ZnSiO3 (No. 44), under biaxial strain of +1% in the (010) plane; DFT-PBEsol; distance from O to its farthest first-shell neighbor 2.027 angstrom; strain along the (010) plane normal -0.644 %
BaSrRu2O6 (No. 38), under biaxial strain of +1.5% in the (100) plane; DFT-PBE; distance from O to its farthest first-shell neighbor 2.094 angstrom; strain along the (100) plane normal -0.836 %